DFT results

InGaZnO4 quenched into the amorphous state at 3 K ps⁻¹, O atom (bonded to 2 In, 1 Ga and 1 Zn; 3.10 Å from the defect) at interstitial H (charge -1; as H on metal; nearest metals Zn at 1.6 Å, Zn at 1.8 Å, Ga at 3.0 Å, Zn at 3.4 Å and Zn at 3.4 Å) | r²SCAN (remark: not checked against measurements; a learned potential made the glass; usually not the lowest form at this charge; includes a lasting rearrangement of the glass; without the cell's charged background, about 0.2 eV higher per unit of positive charge; with the core hole its sign may differ) | initial-state O 1s binding-energy shift (relative to its element's mean in the defect-free film): 0.13 eV | initial-state O 1s binding-energy shift (relative to the same atom without the defect): -0.06 eV